Computed values

According to PBEsol on r²SCAN geometries, Ti diffusion via vacancies in tantalum disilicide (space group P6_222) (replacing tantalum, with a tantalum-site vacancy as its partner) (remark: not checked against measurements; an upper bound; activation energies built on it missed their lab check) has an activation energy for migration in the [001] direction of 5.56 eV, an upper-bound activation energy for migration in three dimensions of 5.60 eV and a maximum saddle-point energy of the dopant-moving jumps, with the lowest dopant–vacancy pair as zero of 4.57 eV.
According to r²SCAN+rVV10, one NO molecule in Si32P4O74 model of phosphosilicate glass with one phosphorus atom per eight silicon atoms (at one supercell's bottleneck, ringed by 9 Si, 1 P and 10 O atoms and centred 2.04 Å from the nearest atom of the empty host, with a closest N–O contact of 2.55 Å) (remark: the glass is a bond-switching model; the search can miss sites where the gas takes an electron or reacts) has a site-to-site jump distance across the barrier of 3.9 angstrom, a max net atomic shift over the hop (glass atoms only) of 0.5 angstrom, a barrier height of that single hop above the higher of its two minima, at coarser numerical settings of 0.24 eV and a single-hop migration barrier from the deeper site (coarser settings) of 0.88 eV.
At the HSE06 (partly with r²SCAN force constants) + T-matrix and Boltzmann transport level, Rh_In in cubic indium(III) oxide (indium site of S6 point symmetry, uncharged, [defect] = 1 × 10²⁶ m⁻³) (remark: the same calculation in r2SCAN missed its lab check) shows a lattice thermal conductivity κ_L at 200 K of 20.9 W/m-K, a lattice thermal conductivity κ_L at 400 K of 9.03 W/m-K and a lattice thermal conductivity κ_L at 600 K of 6.08 W/m-K.
According to DLPNO-CCSD(T)/CBS//B3LYP-D4 plus ωB97M-V/SMD solvation, the aqueous cleavage of the Al-N bond of [Al(OH)3-NH2]⁻ (a cluster model of AlN in an alkali) by acid hydrolysis with H3O⁺ (reactants plus 3 explicit H2O, etchant conc. 1 M, hydrolysis route) (remark: this method missed its lab check; includes the metal's uptake of water; the metal may hold too few waters) has a ΔG(separated reactants → reactant complex) at 25 °C of -105.4 kJ mol⁻¹, an activation free energy ΔG‡ for breaking the Al-N bond at 25 °C (referenced to infinitely separated reactants) of -75.0 kJ mol⁻¹ and a ΔG_PC relative to isolated reactants (T = 25 °C) of -119.1 kJ mol⁻¹.
At the harmonic transition-state theory on RPBE//rev-vdW-DF2 level, Ta(NH)I5(a) + H(a) → Ta(NH)I4(a) + HI(a) on an ε-TaN(10-11) slab terminated by N atoms (remark: the barrier may be far too high, as the path may not begin at the reactant's lowest pose; probably too high; only an estimate, as no saddle converged) shows a log10 of the site-normalized backward rate constant in s⁻¹ at unit coverages, 300 °C of -9.4.
At the r²SCAN level, an O atom (bonded to 1 Ga and 3 Zn at 1.83 to 2.10 Å) in non-crystalline Ga-Zn oxide of metal composition Ga:Zn = 1:5 (quenched structure 2, no defects) (remark: such values missed their lab check; a learned potential made the glass) shows a ¹⁷O quadrupole coupling C_Q (eQV_zz/h) of -2.47 MHz and an asymmetry η_Q of the quadrupole coupling tensor of 0.54.
At the rev-vdW-DF2 level, CH3 adlayer/MoSi2(10-11) (hexagonal phase, Si-terminated) (surface cell area 1.07 nm²) shows a φ (coverage 5.6 nm⁻²) of 4.08 eV and a Bader net charge per adsorbed species (mean) at 5.6/nm² of -0.63 e.
At the PBEsol with spin–orbit coupling + Boltzmann transport level, face-centred cubic iridium (100) surface beneath a thin melt-quenched ruthenium layer (27×10¹⁸ atoms/m² layer, arithmetic mean of 2 samples, lateral supercell area 118 Å²) (remark: the same calculation in r2SCAN missed its lab check; a learned potential made the layer; so thin a layer can crystallize, which makes the result depend on the cell) shows a fraction of drift momentum lost in surface scattering, 1 - p (0 if specular) of 0.440 and a surface-scattering contribution to the resistivity–thickness product per surface, thick-film limit of 3.39 μΩ cm nm.
At the ωB97M-V//ωB97X-D3(BJ) level, the SF2Cl + F channel of gas-phase SF3Cl dissociation (remark: not checked against measurements) shows an energy required to break the bond at T = 0 K of 3.80 eV.
According to r²SCAN, a C vacancy near the interface of SiO2 on 4H-SiC(11-20) (0.8 Å into the 4H-SiC from interface 2, at a site bonded to 1 O + 3 Si, Fermi level at the VBM of 4H-SiC, against graphite) (remark: one site in one model; a charge may be bound only by the small cell; an unsure charge correction; not checked against measurements) has a ΔE_f, charge state -3 of 6.80 eV.
According to PBEsol + Landauer transport, Cl on the Ni site at the (110) twin boundary in MnP-type NiSi (solute coverage 2.94 atoms/nm²) (remark: the same calculation in r2SCAN missed its lab check on pure metals' clean boundaries; the solute changed the boundary's structure) has a solute-induced increase in specific grain boundary resistance of 0.76 fΩ m², an areal resistance of 1.90 fΩ m², a mean probability of electron backscattering at the interface of 54.0 % and a Landauer conductance per unit area of 0.2836 ×10¹⁵ S/m².
According to rev-vdW-DF2, AlH2Cp adsorbed on Al/Sc-terminated Al3Sc(111) (remark: this method missed its lab check; some starts fell apart, so it may be short-lived) has a formation energy (against AlH2Cp(g)) of -1.75 eV and an E_form (ref. Al(s), CH4(g), H2(g)) of 4.84 eV.
According to ωB97M-V//ωB97X-D3(BJ), the gas-phase ion-pair formation e⁻ + HfCpCl → HfCp⁺ + Cl⁻ + e⁻ (remark: not checked against measurements; a ground state's spin is unsure; spin-contaminated) has a thermodynamic threshold (T = 0 K) of 7.89 eV.
According to r²SCAN, interstitial C at the MoSi2(110)/TaN(0001) coincidence interface (tetragonal MoSi2, N-terminated WC-type TaN) (1 solute per 0.71 nm², 4:9 surface unit cell match, twist angle 0.1°, TaN strain 2.8% and 2.5%) (remark: this method missed its lab check; an idealized interface, with no sites tried inside the TaN; the fracture surfaces are metastable; the host has moments that may be an artifact) has a Rice-Wang change in work of separation per solute atom, solute on the TaN fracture surface (negative if embrittling) of 1.10 eV and a solute effect on work of separation, ΔW_sep per unit area, solute on the TaN cleavage surface of 0.25 J m-2.
According to HSE, wurtzite AlN with B on 8.33% of the cation sites, with the dopants confined to every second basal plane (stress-free, Al44B4N48 cell) has a static k value perpendicular to the c-axis at fixed strain of 8.26 and a clamped static relative permittivity along the c axis of 9.35.
According to GGA-PBEsol, a pseudomorphically strained Pt thin film on an adsorbate-free TiN(100) substrate (remark: the same calculation in r2SCAN+rVV10 missed its lab check on wetting) has a wetting energy per atom for monolayer 1 (relative to unstrained bulk metal, negative if wetting is favorable) of 1.11 eV, an incremental formation energy per atom of layer 2 vs. unstrained bulk metal of 0.00 eV, an incremental formation energy per atom of layer 3 vs. unstrained bulk metal of 0.15 eV and a Δγ = (E_ML/sub − E_sub − N E_bulk)/A of 1.99 J m-2.